Calculated properties

1. CsPtPb4 (P4/nbm, tetragonal), (001) surface plane: GGA-PBE surface energy per unit area 0.17 J/m^2
2. PtSiS (P2_13, cubic), (100) surface plane: r²SCAN surface energy per unit area 1.26 J/m^2
3. Cs2Ni3Se4 (Fmmm, orthorhombic), (001) surface plane, spin polarisation off: GGA-PBE surface energy per unit area 0.03 J/m^2
4. 2H-cadmium diiodide (P-3m1, trigonal), (10-13) surface plane: rev-vdW-DF2 surface energy per unit area 0.19 J/m^2
5. LiNb2O4 (P-3m1, trigonal), (0001) surface plane: r²SCAN surface energy per unit area 0.05 J/m^2
6. K3W2Co4As6 (Immm, orthorhombic), (105) surface plane: r²SCAN surface energy per unit area 0.67 J/m^2
7. Cd3I2 (P-3m1, trigonal), (0001) surface plane: r2SCAN+rVV10 surface energy per unit area 0.10 J/m^2
8. NaZr3P4 (R-3m, rhombohedral), (01-18) surface plane: r²SCAN surface energy per unit area 0.73 J/m^2
9. LaAg2Si2 (I4/mmm, tetragonal), (103) surface plane: GGA-PBE surface energy per unit area 1.03 J/m^2
10. CsAu4InS4 (P4_2/nmc, tetragonal), (111) surface plane: r2SCAN+rVV10 (remark: perhaps lowered by a distortion) surface energy per unit area 0.49 J/m^2
11. Ga3Al5 (Im-3m), (110) surface: r2SCAN+rVV10 surface energy per unit area 0.93 J/m^2
12. HoCu4Cd (F-43m, cubic), (111) surface plane: r²SCAN surface energy per unit area 1.51 J/m^2
13. B2 VTc, (211) surface plane: GGA-PBE surface energy per unit area 3.09 J/m^2
14. CsPt2Sb2 (I4/mmm, tetragonal), (105) surface plane: r2SCAN+rVV10 (remark: perhaps lowered by a distortion) surface energy per unit area 0.47 J/m^2
15. Pt5Si (I4/mcm, tetragonal), (101) surface plane: r²SCAN surface energy per unit area 1.73 J/m^2
16. SrBe2N2 (I4/mcm, tetragonal), (001) surface plane: r2SCAN+rVV10 surface energy per unit area 1.29 J/m^2
17. thorium disilicide (I4_1/amd, tetragonal), (103) surface plane: GGA-PBE surface energy per unit area 0.90 J/m^2
18. LaNi2Ge2 (I4/mmm, tetragonal), (112) surface plane, spin polarisation off: r²SCAN surface energy per unit area 1.29 J/m^2
19. tetragonal caesium azide (I4/mcm, tetragonal), (112) surface plane: r2SCAN+rVV10 surface energy per unit area 0.23 J/m^2
20. L1₀-ordered AgAu, (101) surface plane: r²SCAN surface energy per unit area 0.91 J/m^2
21. CaTh2N3 (P-3m1), (01-12) surface: GGA-PBE surface energy per unit area 0.79 J/m^2
22. Ca3SbO (Pm-3m), (100) surface: GGA-PBE surface energy per unit area 0.24 J/m^2
23. Al4Hf3S12 (C2/m, monoclinic), (001) surface plane: r2SCAN+rVV10 surface energy per unit area 0.13 J/m^2
24. Th7Co3 (P63mc), (0001) surface, no spin: r2SCAN+rVV10 surface energy per unit area 1.42 J/m^2